According to DFT (r2SCAN), HfSeH2 (Pmn2_1, #31) (under uniaxial strain of -2% in the [100] direction) has a strain energy per atom of 3.431 meV atom⁻¹ and a σ (uniaxial, tension positive) of -4.666 GPa.

According to hybrid DFT (HSE06), Mg2BeHgZn2Te4S2 (P1, #1) (remark: doubtful: it includes the strain energy of another functional's geometry) has an E_form of -0.77 eV/atom.

According to DFT-PBEsol, NaO2Cl (C2/c) (+1% uniaxial strain along [001]) (remark: without LO-TO splitting) has a top zone-centre optical mode of 834 cm-1.

At the PBEsol+DMFT level, MnGa2In6 (P-62m) shows a largest screened d-shell local moment in the paramagnetic phase of 3.351 Bohr magnetons and a max. instantaneous d moment of 3.504 Bohr magnetons.